{"formula": "ScNiAl", "sg": "P31m", "case": "neutral Sc vacancy, 27-atom cell, from the pure elements", "xc": "GGA-PBEsol", "E_form [eV]": 3.28}